Simulation summary

crystal  space group  theory  result
rhombohedral Ti₃MoFe₈ (0001)  R3m  DFT (r2SCAN)  surface energy 2.63 J/m2
rhombohedral Ba₄Tc₃O₁₂  R3̄m  DFT-PBEsol  bulk modulus 126 GPa